Computed values

At the RPA+ on HSE06's orbitals level, H migration by the interstitial mechanism in GaP (zinc-blende, charge +1) shows a migration energy Em for 3D transport of 0.82 eV.
At the r²SCAN level, a (010)-oriented surface of monoclinic Sr3Pt4Si2 in #12 (Sr3Pt4Si2-terminated, with Sr3Pt4Si2 beneath) shows a surface relaxation Δz of the outer Sr atoms (relative to the slab center, outward positive) of 0.04 Å, a surface relaxation Δz of the outer Pt atoms (relative to the slab center, outward positive) of -0.17 Å and a surface relaxation Δz of the outer Si atoms (relative to the slab center, outward positive) of -0.04 Å.
According to r²SCAN, the (100) surface of SrMgB2O5 in P21/c (ending in O over O and MgB) has a height of occupied surface states above the valence-band maximum (VBM) of 0.15 eV, a bulk CBM minus lowest unoccupied surface-state energy of 0.47 eV and a scalar surface stress ½ Tr f (positive if tensile) of 1.3 N/m.
According to HSE06, boron-site beryllium (Be_B) in h-boron nitride (remark: further charges may be stable) has a (0/-) acceptor level above the valence band of 0.85 eV and a (0/-) acceptor level below the conduction band of 4.67 eV. When BN (cubic, F-43m) is measured, the defect level above the valence band is 0.23 eV (for Be, acceptor, activation energy). When BN (zinc blende, F-43m) is measured, the defect level above the valence band is 0.3 eV (for Be, acceptor, activation energy, electrical measurements).
According to r²SCAN, a (11-21)-oriented surface of trigonal CaBi2O6 in #162 (terminated by half a layer of Bi, with O beneath, from the bulk band edges) has a valence band maximum below the vacuum level of 6.78 eV.
At the HSE06 level, a (101)-oriented surface of orthorhombic CuAlSeS in #24 (Cu-terminated, with Se beneath, from the bulk band edges) shows a valence band maximum below the vacuum level of 5.96 eV.
At the HSE06 level, a (100)-oriented surface of monoclinic WSi2O6 in #15 (terminated by 2 O, with Si beneath, from the bulk band edges) shows a valence band maximum below the vacuum level of 5.26 eV.
At the HSE06 level, a vacant oxygen site (Va_O) in corundum-type Mg4Ta2O9 (site 6f at 0.29 0 0.25) (remark: further charges may be stable) shows a zero-phonon line (ZPL) for hole capture at q = +1 of 3.41 eV, a reorganization energy for hole capture by the q = +1 defect of 1.34 eV, an average phonon energy ⟨ħω⟩ for hole trapping at a defect of charge +1 of 58 meV, a Huang–Rhys factor S (lower bound, hole capture, q = +1) of 23.0, a classical NMP hole-capture barrier (initial charge state +1) of 0.79 eV and a peak photon energy emitted if hole capture by the +1 charge state is radiative of 2.07 eV.
At the r²SCAN level, a (111)-oriented surface of orthorhombic WMo2 in #69 (Mo-terminated, with W beneath) shows a scalar surface stress ½ Tr f (positive if tensile) of 2.7 N/m.
At the r2SCAN with HSE06 band edges level, a vacant arsenic site (Va_As) in tetragonal MgAs2 in #98 (in the growth that favours it most) shows a formation energy at the VBM for charge state +3 of 1.44 eV, a formation energy at the VBM for charge state +2 of 1.32 eV, a formation energy at the VBM for charge state +1 of 0.97 eV, a formation energy at the VBM for charge state 0 of 2.18 eV, a formation energy at the VBM for charge state -1 of 3.05 eV and a formation energy at the VBM for charge state -2 of 5.19 eV.
According to r²SCAN, wolframite-type scandium niobate has a NN Nb–O separation of 1.88 Å and a NN Sc–O separation of 2.06 Å.
According to HSE06, a (112)-oriented surface of cristobalite-type boron arsenate (O-terminated, with 2 O beneath, from the bulk band edges) has an EA of 4.27 eV.